We ran r2SCAN+U on InMoO4 (No. 14) (remark: without LO-TO splitting) and found that its highest optical phonon frequency at Γ is 794 cm-1.